Computed values

CaPtGa$_{2}$, (010) slab, thickness ~10 Å, Sr replacing the outermost Ca atoms by DFT-HSE06 => work function Φ 2.32 eV